Calculated properties

C7H8AuBrN2 [P-1]; r²SCAN+rVV10 shifted to the HSE06 gap; n (λ = 589 nm, E at 31° to b): 1.85; refractive index n for 589 nm light polarised at 16° to the c axis: 1.88; principal refractive index at 589 nm (53° from a): 2.01
YAuSi2 [P21/m]; r²SCAN; bare plasma frequency ω_pl: 2.78 eV; root-mean-square Fermi velocity: 5.79 ×10⁵ m/s; ρ_0 × λ: 39.6 ×10⁻¹⁶ Ω m²; min. plasma freq.: 2.22 eV; ω_p,max: 3.44 eV; ρ × λ (best axis): 27.8 ×10⁻¹⁶ Ω m²
La2AgAu3In4 [P-4m2]; r²SCAN; electronic density of states N(E_F) with SO coupling: 0.53 per eV per atom
Ti2Ni4Zn3 [C2/m]; r²SCAN; stiffness coefficient c46: -3.1 GPa
VCrB [Pnma]; r²SCAN; atomic volume: 9.9 Å³/atom
ordered In0.25Al0.75Te [P6_3mc]; r²SCAN+rVV10; energy spacing of the two uppermost valence bands: 0.24 eV
Sr2BiNiO6 [P2_1/c]; r²SCAN+U; PDOS(E_F) of strontium 4d orbitals per eV per atom of Sr: 0.001; PDOS(E_F) of bismuth 6s orbitals per eV per atom of Bi: 0.006; PDOS(E_F) of bismuth 6p orbitals per eV per atom of Bi: 0.002; PDOS(E_F) of nickel 3d orbitals per eV per atom of Ni: 0.049; PDOS(E_F) of oxygen 2p orbitals per eV per atom of O: 0.026
Sc3Ir2PdSn3 [P-62m]; r²SCAN; volume-normalized absorption cross section of a small nanosphere in water (400–700 nm): 11 μm²/μm³; volume-normalized absorption cross section of a small nanosphere in water (700–1350 nm): 4.1 μm²/μm³